Rhenium at the gallium position (ReGa) in monoclinic Ga₂O₃ (net charge +4, at the Ga lattice position having 4 O atoms 1.84 to 1.87 Å away) was studied in r²SCAN, where its average partial charge from Bader analysis of 2 oxygen atoms 1.7 Å away from the defect center equals -0.91 e, its average partial charge from Bader analysis of 2 oxygen atoms 1.8 Å away from the defect center equals -1.04 e, its net atomic charge from Bader analysis for one O atom 2.3 Å from the center of the defect equals -1.26 e, its net atomic charge from Bader analysis for one O atom 2.4 Å from the center of the defect equals -1.26 e, its average partial charge from Bader analysis of 2 gallium atoms 3.0 Å away from the defect center equals 1.99 e and its average partial charge from Bader analysis of 2 oxygen atoms 3.3 Å away from the defect center equals -1.29 e. One O atom replacing one Si atom at the (5,3)-type triple Shockley SF on (0001) in CSi [P6₃mc, hexagonal] (polytype 4H, Zhdanov numbers along the outward normal of the Si face, net charge 0) was studied in r2SCAN (VASP), where its net atomic charge of O from Bader analysis, site nearest the fault plane equals -0.7 e, its closest oxygen–carbon contact at the position nearest the plane of the fault equals 1.609 Å, its off-center displacement of O at the site closest to the fault plane equals 0.38 Å, its Q_Bader(O), far from the fault equals -0.7 e, its distance from O to its nearest C neighbor in the bulk-like region far from the fault equals 1.609 Å and its off-site shift Δr(O) at a site remote from the fault equals 0.38 Å. The hydrogen–magnesium complex (Hᵢ–Mg(Sc)) in cubic O₃Sc₂ (charge 0, on the Sc site with 6 O at 2.08 to 2.16 Å, atom: O with 3 Sc at 2.05 to 2.13 Å and 1 Mg at 2.09 Å, 2.1 Å from the defect) was studied in r²SCAN, where its ground-state q_Bader(O) equals -1.41 e and its change in O Bader charge relative to the perfect crystal equals -0.03 e. Within r²SCAN, the lithium–silicon complex (Liᵢ–Si(Hf)) in monoclinic HfO₂ [P2₁/c, monoclinic] (charge -1, atom: O with 1 Si at 1.71 Å and 2 Hf at 2.06 to 2.12 Å, 1.7 Å from the defect) is found to have a ground-state q_Bader(O) of -1.47 e and a change in O Bader charge relative to the perfect crystal of -0.18 e. Within r2SCAN on r2SCAN+rVV10 geometries, a surface O atom (bonded to 5 La; 3.3 Å below the adsorbate-free surface's top heavy atom) beside reacted Cl2 (split into 2 × Cl (on La)) on hydroxylated (0001) surface of hexagonal La₂O₃ with 10.0 OH groups per nm² (at a coverage of 0.83/nm²) (remark: one of several forms of this termination; the surface is metastable, as it has a lower form; other products may be lower; a little less sure, as it converged slowly) is found to have an atoms-in-molecules (AIM) charge on O with the core vacancy present and its charge counted of -0.84 e. Within r2SCAN on r2SCAN+rVV10 geometries, a surface O atom (bonded to H and Zn, and to Sn of the adsorbate; donating an H bond to O; 0.6 Å above the adsorbate-free surface's top heavy atom) beside the adsorbed product of the step O-H* + Sn(tBu)(NMe2)3 → O-Sn(tBu)(NMe2)2* + HNMe2 on hydroxylated wurtzite ZnO(0001) with a bridging OH density of 5.6 × 10¹⁴ cm⁻² (at a coverage of 0.92/nm²) (remark: the slab has an unscreened polarization field; the product may have lower forms) is found to have a ground-state partial charge on O from Bader analysis of -1.30 e and an atoms-in-molecules (AIM) charge on O with the core vacancy present and its charge counted of -1.03 e. Within r2SCAN on r2SCAN+rVV10 geometries, an O atom (in Cl2MoO2; bonded to Mo; accepting an H bond from O) of reacted MoO2Cl2 (split into Cl2MoO (on O) and O (on Si)) on fully OH-functionalized Si(111), one OH per top-layer atom (at a coverage of 0.87/nm²) (remark: an idealized termination; other products may be lower) is found to have a ground-state partial charge on O from Bader analysis of -0.85 e. Within r²SCAN, the vacancy–titanium complex (VO–TiHf) in zircon-type HfO₄Si (charge state 0) (remark: the vacancy's electrons may be shared out unevenly) is found to have an average partial charge from Bader analysis of 2 oxygen atoms 1.9 Å away from the defect center of -1.46 e, a net atomic charge from Bader analysis for one Si atom 1.9 Å from the center of the defect of 2.03 e, an average partial charge from Bader analysis of 2 oxygen atoms 2.1 Å away from the defect center of -1.45 e, a net atomic charge from Bader analysis for one Hf atom 2.7 Å from the center of the defect of 2.64 e, a net atomic charge from Bader analysis for one O atom 2.9 Å from the center of the defect of -1.44 e and an average partial charge from Bader analysis of 2 oxygen atoms 3.1 Å away from the defect center of -1.45 e.